Calculated properties

[DFT-LDA] Cd5HgSTe5 [Pmm2, No. 25] (remark: doubtful: the gap is so narrow that the bands may be crossed or inverted): theoretical smallest valence-to-conduction band gap at the same k-point = 0.046 eV
[r2SCAN+D3(BJ)] CdClI [P2_1/m, No. 11], +3.6% strain along the [001] axis, no transverse cell relaxation: theoretical smallest valence-to-conduction band gap at the same k-point = 2.830 eV
[HSE] Al3N7Sc4 [R3m, No. 160]: theoretical smallest valence-to-conduction band gap at the same k-point = 2.547 eV, reciprocal of the direction-averaged inverse hole effective mass = 0.449 m_0
[revM06] Pb4S3Te [C2/m, No. 12]: theoretical smallest valence-to-conduction band gap at the same k-point = 2.243 eV
[GW (G0W0@r2SCAN)] As2CsMg3PZn [Pmm2, No. 25], -1.5% isotropic strain within the (010) plane: theoretical smallest valence-to-conduction band gap at the same k-point = 1.825 eV, median optical transition energy = 5.035 eV
[HSE06@PBE] Ge3O8Pb [C2/m, No. 12], +0.8% strain applied along the [010] axis: theoretical smallest valence-to-conduction band gap at the same k-point = 1.999 eV
[r²SCAN] Kr [P63/mmc], +1% uniaxial strain along [1-100]: theoretical smallest valence-to-conduction band gap at the same k-point = 8.053 eV [measured: unstrained Kr (solid, Fm-3m): band gap = 11.7 eV (from Wannier series limit, n=2 and 3 lines, optical exciton series)]
[DFT-LDA] C16H16N2Se4 [P-1, No. 2], constrained to the C16H16N2S4 lattice: theoretical smallest valence-to-conduction band gap at the same k-point = 1.207 eV